Calculations on Fe7Ni8Ge8 (F-43m) with r2SCAN yield a net magnetic moment μ of 1.04 Bohr magnetons per atom. Calculations on Zn₂SbN₃ (Cc) with r2SCAN+rVV10 yield a net magnetic moment μ of 0.00 Bohr magnetons per atom. With r2SCAN+U, we obtain for Fe₁₃O₂₀ (I4₁/a) a net magnetic moment μ of 0.42 Bohr magnetons per atom. With r2SCAN, we obtain for Lu₃Y₄Pd₄ (I4/mmm) a net magnetic moment μ of 0.00 Bohr magnetons per atom. Calculations on Cs5BiO4 (C2/m) with r2SCAN+rVV10 yield a net magnetic moment μ of 0.00 Bohr magnetons per atom. With HSEsol, we obtain for Bi3AsSe3 (P21/m) a net magnetic moment μ of 0.00 Bohr magnetons per atom. Calculations on BeSe (C2/m) with r2SCANh yield a net magnetic moment μ of 0.00 Bohr magnetons per atom. With r2SCAN, we obtain for Ni₈Zn₃In₃Sn₁₀ (R3m) a net magnetic moment μ of 0.00 Bohr magnetons per atom. With r2SCAN+rVV10, we obtain for Bi₂Pt₂O₇ pyrochlore a net magnetic moment μ of 0.00 Bohr magnetons per atom. With HSE06, we obtain for GaCrO₃ (R3c) a net magnetic moment μ of 0.60 Bohr magnetons per atom. With r2SCAN+rVV10, we obtain for Bi₁₂MoO₂₀ (I23) a net magnetic moment μ of 0.00 Bohr magnetons per atom. Calculations on CrRhO₃ (R3̄) with r2SCAN+U yield a net magnetic moment μ of 0.00 Bohr magnetons per atom.